HSE gives a neutral S vacancy (next to 3 Mg and 1 Zn) in Mg2HgZn2S5 [Cm] (30-atom cell, from the pure elements) (remark: doubtful: it includes the strain energy of another functional's geometry) a formation enthalpy of 4.07 eV.

HSE predicts that the v_{Al}^0 defect in tetragonal AlLi2Se4Tl [I-4, No. 82] (cell size N_atoms = 40) has a theoretical energy gap between occupied and unoccupied states of 0.994 eV, a net spin magnetic moment per cell of 1 μ_B and a largest local magnetic moment (spin contribution) of 0.332 μ_B.

RS-DDH gives the v_{O}^0 defect (site 2 of 2) in monoclinic ZnC4H4O4 [C2, No. 5] (cell size N_atoms = 52) a theoretical largest spacing between adjacent energy levels near the Fermi level of 6.948 eV and a theoretical energy gap between occupied and unoccupied states of 6.948 eV.

GGA-PBEsol gives the tetragonal Bi4Rh(110) surface [P4/nbm, No. 125] (6.6 Å thick layer) a near-Fermi-level density of states (DOS, window half-width ≈ 0.2 eV) of 0.443 states/eV per atom.

EV93 predicts that the monoclinic Mg2Pd3Zn4(100) surface [C2/m, No. 12] (8.3 Å thick layer) has a vacuum work function of 3.34 eV.

HSE gives monoclinic AgBr3Mn [C2/m, No. 12] an atomic volume of 28.6 Å^3/atom.

SevenNet-0 (machine-learned potential) gives RuH [Fm-3m] a formation energy of 0.35 eV/atom.

r2SCAN+D3(BJ) predicts that the Si_{As} defect in rhombohedral AsP3 [R3m, No. 160] (1-in-16 replacement) (remark: doubtful: it includes the strain energy of another functional's geometry) has an energy of substitution of 0.06 eV.

OFR2 predicts that Zr substituting for Ti (site 2 of 2) in Ti3NiS6 [P-31c] (1 in 12) has an energy of substitution of -0.28 eV.

r²SCAN gives the tetragonal CdHg2Te3(100) surface [I-4m2, No. 119] (6.9 Å thick layer) a surface energy σ of 0.20 J/m².

GGA-PBEsol gives the (100) surface of AcHO2 [P21/m] (13.0 Å film) a surface energy σ of 0.52 J/m².

PET-OMat-S (machine-learned potential) gives tetragonal Cu8ScSi8U3 [I4mm, No. 107] a Hill-averaged shear modulus GH of 30.51 GPa, a Hill Young's modulus EH of 84.51 GPa, a highest Γ-point phonon frequency of the simulation cell of 382.6 1/cm, a mixing enthalpy with respect to P4/nmm UCu2Si2 and P4/nmm ScCu2Si2 of 2.891 meV per atom, a Hill-averaged Poisson ratio of 0.385 and a longitudinal wave velocity of the polycrystalline aggregate of 4.523 km s⁻¹.

MACE-MPA-0 (machine-learned potential) predicts that the Ti_{Mo} defect in hexagonal CGa2Mo2 [P63/mmc, No. 194] (1-in-16 replacement) has an energy of substitution of -1.72 eV.

PET-MAD-S 1.6 (machine-learned potential) gives Au substituting for Hg (site 2 of 2) in BeHg3Te4 [Amm2] (1 in 12) an energy of substitution of 0.51 eV.

HSE predicts that monoclinic Ca5MgTe6 [C2/m, No. 12] (remark: doubtful) has an average electron effective mass of 0.35 mₑ.

PET-OMat-S (machine-learned potential) gives the Fe_{Zr} defect in AlB2-type B2Zr (1-in-8 replacement) an energy of substitution of 3.80 eV.

BEEF-vdW gives the Br_{Se} defect (site 2 of 3) in triclinic Pt5Se6Te4 [P-1, No. 2] (1-in-12 replacement) (remark: doubtful: it includes the strain energy of another functional's geometry) an energy of substitution of 0.36 eV.

r2SCAN+SOC gives the triclinic Ag13In2(110) surface [P-1, No. 2] (7.8 Å thick layer) (remark: doubtful) a near-Fermi-level density of states (DOS, window half-width ≈ 0.2 eV) of 0.378 states/eV per atom.

r²SCAN gives the N_{O} defect in cubic perovskite BaNbO3 (1-in-24 replacement) a near-Fermi-level density of states (DOS, window half-width ≈ 0.4 eV) of 0.263 states/eV per atom.

PBEsol+DMFT gives the Ti_{Sr}^0 defect in monoclinic F5SrTi [C2/c, No. 15] (cell size N_atoms = 28) a maximum dynamically screened moment of a d shell in the paramagnetic state of 1.972 μ_B and an instantaneous d-shell moment (maximum over sites) of 2.039 μ_B.

HSE gives the Lu_{Sc} defect in rock-salt ScSe (1-in-16 replacement) an energy of substitution of 0.04 eV.

rVV10 predicts that monoclinic Nb2S10Sn3 [C2/m, No. 12] has a formation energy of -0.73 eV/atom.

r2SCAN+D3(BJ) predicts that the v_{Se}^0 defect (site 1 of 6) in trigonal Hf3Se6Te4Zr2 [P3m1, No. 156] (cell size N_atoms = 45) has an average nearest-neighbor outward relaxation at the defect site of 0.372 angstrom and a displacement d_max of the most displaced host atom of 0.395 angstrom.

optB88-vdW predicts that the v_{Zn}^0 defect in B1 OZn (cell size N_atoms = 32) has a theoretical largest spacing between adjacent energy levels near the Fermi level of 1.128 eV and a theoretical energy gap between occupied and unoccupied states of 0.000 eV. When undoped OZn (phase not stated) is measured, the band gap is 3.37 eV (direct, bulk, approximate).

HISS gives the (100) surface of RbCaF3 [P4/mbm] (12.5 Å film) an EA of 1.09 eV.

r²SCAN gives orthorhombic Al3C4Nb8Ru [Imm2, No. 44] an a-axis length of 3.119 angstrom, a lattice parameter b of 27.60 angstrom and a c of 5.364 angstrom.

r²SCAN predicts that the Fe_{Pt} defect in cubic Hf6PtSn [Pm-3, No. 200] (1-in-4 replacement) (remark: doubtful) has an energy of substitution of 3.15 eV.

GGA-PBEsol predicts that CaPb2Te3 [Immm] has a theoretical VBM–CBM gap of 1.05 eV.

GGA-PBEsol predicts that the v_{Sn}^0 defect in tetragonal NbSnY [P4/nmm, No. 129] (pure-element reservoirs, 24-atom supercell) has a formation enthalpy of 3.71 eV.

r²SCAN predicts that the hexagonal Al6FeGe2(10-10) surface [P-62m, No. 189] (17.5 Å thick layer) has a nearest-neighbor distance averaged over all atoms of 2.466 angstrom, a slab thickness d between the centres of the outermost atoms of 15.78 angstrom and a closest atom–atom distance of 2.373 angstrom.

GGA-PBEsol predicts that trigonal As2Au2BaCa [P-3m1, No. 164] has a single-crystal elastic constant C44 of 29.48 GPa, a Hill-averaged Poisson ratio of 0.265, a longitudinal wave velocity of the polycrystalline aggregate of 3.678 km s⁻¹, a transverse sound velocity vt of the polycrystalline aggregate of 2.081 km s⁻¹ and a Debye temperature from elastic wave velocities of 239.1 K.

SevenNet-l3i5 (machine-learned potential) gives tetragonal AgNi2Zr2 [P4/mbm, No. 127] a single-crystal elastic constant C44 of 41.26 GPa, a Hill-averaged Poisson ratio of 0.365, a longitudinal wave velocity of the polycrystalline aggregate of 4.839 km s⁻¹, a transverse sound velocity vt of the polycrystalline aggregate of 2.232 km s⁻¹ and a Debye temperature from elastic wave velocities of 293.5 K.